DFT results

baddeleyite (ZrO$_2$), defect pair of a substitutional magnesium impurity at the zirconium site and a substitutional hafnium impurity at the zirconium site, charge -1, spin 1/2, about C1 symmetry, nucleus: Zr with 7 O at 2.03 to 2.25 Å, 2.2 Å from the atom with the most spin by DFT-HSE06 (remark: this charge is never the stable one; the isotropic part is numerically unsure by about 3 MHz; the isotropic part lacks core polarization) -> smallest-magnitude principal value of the ⁹¹Zr hyperfine tensor 10.4 MHz, ⁹¹Zr hyperfine interaction tensor eigenvalue of second-largest magnitude 10.9 MHz, A(⁹¹Zr) principal value (largest in magnitude) 12.7 MHz
ordered Hf$_{0.5}$Zr$_{0.5}$O$_2$ (Pc), defect pair of a substitutional yttrium impurity at the hafnium site and a substitutional tungsten impurity at the hafnium site, polar orthorhombic phase, Hf and Zr in alternate (001) planes, charge 0, spin 1/2, about C1 symmetry, nucleus: Zr with 7 O at 2.02 to 2.27 Å, 3.41 Å from the atom with the most spin by DFT-HSE06 (remark: hardly checked against measurements for such a metal; the isotropic part is numerically unsure by about 3 MHz; the isotropic part lacks core polarization) -> smallest-magnitude principal value of the ⁹¹Zr hyperfine tensor -5.43 MHz, ⁹¹Zr hyperfine interaction tensor eigenvalue of second-largest magnitude -6.09 MHz, A(⁹¹Zr) principal value (largest in magnitude) -8.00 MHz